First-principles data

* gaseous Fe(allyl)⁻, quintet, anion of: (allyl)iron: PBE0-D3(BJ)//ωB97X-D3(BJ) (remark: the triplet is spin-contaminated, so the true gap may differ much) electronic energy of the triplet state with respect to the quintet state 0.41 eV
* H_i in a-In-Ga-Zn-O (In:Ga:Zn = 2:1:1), 171-atom model no. 5, EF = E_CBM, chemical potential from ½H2: DFT-r2SCAN (remark: a learned potential made the glass; the activation energy is too high, to judge by measurements) sum of the lowest formation energy and the long-range migration barrier, charge +1 0.03 eV
* near-interface Si dangling bond with three Si back-bonds at Al2O3/Si(001), 0.5 Å into the Si from interface 2, the lower (001) face of Si against Al2O3, total charge 0, reaction: Si-H → bare Si + H in a nearby bond: DFT-HSE06 (remark: one path at one site in one model; this method missed its lab check) activation barrier in the forward direction 2.44 eV, reverse reaction barrier 0.74 eV, reaction energy 1.70 eV
* the intermediate in the aqueous oxidation of the Si-Si bond of SiH2(OH)-SiH2F (a cluster model of silicon) by HO2⁻, 3 further explicit waters, etchant at 1 mol/L, multistep oxidation; at this point: with the bond whole: ωB97M-V/SMD//B3LYP-D4 WBI(Si–Si_leaving) 0.90, central Si atomic charge (IAO) 0.75 e, leaving Si atom charge (IAO) 0.89 e
* surface reaction CCCCC_ads → CCCC_ads + C_ads over Rh(111): RPBE//rev-vdW-DF2 (remark: not checked against measurements) reaction energy with each species adsorbed separately -0.21 eV
* amorphous SiO2 with 4.1 OH per nm², H2 adsorbed on a full inhibitor layer of bis(dimethylamino)dimethylsilane (bound by SiMe2(NMe2)2 + H* → SiC4H12N* + C2H7N; 2.1 per nm²), 1.45 nm² cell, gas at 10 Pa: transition-state theory on optB88-vdW//r2SCAN+rVV10 (remark: r2SCAN+rVV10 missed its lab check on layers' densities and losses; one patch of a glass that a learned potential made; the slab has a lower form) base-10 logarithm of the equilibrium fractional coverage of the intact adsorbate at 250 °C, without reactions -8.1
* amorphous InGaZnO4 of low density (5.53 g/cm³), Zn atom (bonded to 4 O; 2.43 Å from the defect) at interstitial H (charge +1; as a hydroxyl; nearest metals Zn at 2.4 Å, Ga at 2.5 Å, Ga at 2.5 Å, In at 2.6 Å and In at 3.0 Å): LAK on r2SCAN geometries (remark: such values missed their lab check; a learned potential made the glass) electric quadrupole interaction constant C_Q(⁶⁷Zn) -26.3 MHz
* amorphous HfO2 with 6.7 OH per nm², tetrakis(dimethylamido)hafnium adsorbed on a full inhibitor layer of aniline (bound by aniline + OH* → C6H6N* + H2O; 4.2 per nm²), less one molecule per cell,, 1.19 nm² cell: transition-state theory on optB88-vdW//r2SCAN+rVV10 (remark: not checked against measurements; one patch of a glass that a learned potential made; with estimated vibrations) Arrhenius activation energy of molecular desorption at 250 °C 1.05 eV, log10[k_des,mol (s⁻¹)] at 150 °C 6.5, log10[k_des,mol (s⁻¹)] at 250 °C 9.0, log10[k_des,mol (s⁻¹)] at 350 °C 10.6